Simulation summary

HSE06 run on Pm15YSe8O48 in P1 (remark: 4f levels left out) finished: calculated fundamental gap including spin–orbit effects = 4.82 eV
HSE06 run on Ba3CaTi4O12 in I4mm finished: calculated fundamental gap including spin–orbit effects = 3.45 eV
r2SCANh run on NaTl7Ti8W8O40F8 in Cm finished: calculated fundamental gap including spin–orbit effects = 4.12 eV, calculated density = 6.30 g/cc, energy relative to competing phases = 32 meV per atom
HSE06 run on LaPr15I16O80 in C2 (remark: 4f levels left out) finished: calculated fundamental gap including spin–orbit effects = 3.13 eV
HSE06 run on ordered InAs0.125P0.875 in F-43m finished: calculated fundamental gap including spin–orbit effects = 1.16 eV, calculated density = 4.82 g/cc, energy relative to competing phases = 4 meV per atom
HSE06 run on Ba8ZrW16O51(TeO3)7 in Cm finished: calculated fundamental gap including spin–orbit effects = 4.05 eV
r2SCANh run on Mg7CdGe8As12P4 in P1 finished: calculated fundamental gap including spin–orbit effects = 1.80 eV, calculated density = 4.10 g/cc, energy relative to competing phases = 10 meV per atom
HSE06 run on Bi15Zr16AsO56 in R-3m finished: calculated fundamental gap including spin–orbit effects = 2.58 eV